DFT-PBEsol run on Ge3Si3N8 (R-3m), neutral Ge vacancy (6-fold site), 28-atom cell finished: average outward breathing displacement of the defect's nearest neighbours = 0.066 Å, maximum displacement of a host atom from its unrelaxed position = 0.067 Å
DFT-r2SCAN run on CaPd2As2 (I4/mmm), (100) surface, 8.6 Å film finished: DOS near EF (about ±0.2 eV) = 0.340 states/eV per atom